Computed values

With rev-vdW-DF2, we obtain for Si(nPr)Cl3 adsorbed on bare Ru(0001) (molecular adsorption, coverage 0.99 nm⁻²) (remark: at best metastable, as a reacted form is lower in r2SCAN+rVV10) a shortest bond from adsorbate Cl to surface Ru of 2.60 angstrom.